Computed values

compound  space group  theory  result
tetragonal In4Ag4Ba  P42/nmc, tetragonal  DFT-r2SCAN  states at the Fermi level 0.41 per eV per atom
monoclinic KVO8I2  P21/c, monoclinic  DFT-r2SCAN  hole mass (along b) 9.0 m_e
tetragonal BiZnAu5  P4/mmm, tetragonal  DFT-r2SCAN  quadrupole coupling size (Bi) 132 MHz; highest NQR line (Bi) 21.9 MHz
tetragonal Mn4La2Sr2O11  I4/mmm, tetragonal  r2SCAN+U  formation energy -2.77 eV/atom
orthorhombic IrRhO4  Cmmm, orthorhombic  DFT-r2SCAN  elastic constant (C44) 105 GPa; elastic constant (C55) 128 GPa; elastic constant (C66) 30.6 GPa
trigonal Cr2MnRb3Cl9  P-3m1, trigonal  r2SCAN+U+rVV10  magnetisation 0.41 T; spin polarisation at Fermi level 100 %
rhombohedral InRbI4  R3c, rhombohedral  r2SCAN+rVV10  electrons per atom (filled shells, Rb 4p) 6.0; band centre from the valence band top (filled shells, Rb 4p) -9.81 eV; electrons per atom (filled shells, In 5s) 1.0; band centre from the valence band top (filled shells, In 5s) -5.52 eV; electrons per atom (filled shells, In 5p) 1.6; electrons per atom (filled shells, I 5p) 5.3
Sc6Co5  Immm  DFT-r2SCAN  electrons per atom (filled shells, Sc 3d) 2.0; band centre from the Fermi level (filled shells, Sc 3d) -1.70 eV; electrons per atom (filled shells, Co 3d) 7.9; band centre from the Fermi level (filled shells, Co 3d) -1.76 eV
monoclinic Fe3Si4  C2/m, monoclinic  DFT-r2SCAN  volume 13.1 Å³/atom
monoclinic Pu2BiTl3S6  C2/m, monoclinic  r2SCAN+rVV10  largest spin moment within a sphere 4.72 μB
monoclinic Pt4Ni3Mo2  C2/m, monoclinic  DFT-r2SCAN  interband ε2 (0.5 eV) 61; interband ε2 (0.75 eV) 67; interband ε2 (1 eV) 60; interband ε2 (1.25 eV) 55; interband ε2 (1.5 eV) 49; interband ε2 (2 eV) 48
Li3DyBi2S6  C2/m  r2SCAN shifted to the HSE06 gap  refractive index at 589 nm (perpendicular to the ab plane) 2.92; refractive index at 589 nm (along a) 3.11; refractive index at 589 nm (along b) 3.11
orthorhombic WScO4  Cmmm, orthorhombic  r2SCAN+U  Curie Weiss temperature 53 K
monoclinic C7H3BrFNO3  P21, monoclinic  r2SCAN+rVV10  energy above hull 501 meV/atom; cohesive energy 5.01 eV/atom; density 2.17 g/cm³
orthorhombic CuNa2P  Cmcm, orthorhombic  DFT-r2SCAN  gap slope with pressure -18.5 meV/GPa; theoretical gap slope with log volume 0.69 eV; theoretical least direct gap slope with log volume 0.10 eV; hydrostatic bulk modulus 37.4 GPa
cubic UPaRb2S6  Fm-3m, cubic  r2SCAN+rVV10  bulk over shear modulus 1.99; longitudinal sound speed 4.84 km/s; transverse sound speed 2.66 km/s; mean sound speed 2.96 km/s; Debye temperature 289 K; minimum lattice thermal conductivity 0.61 W/(m K)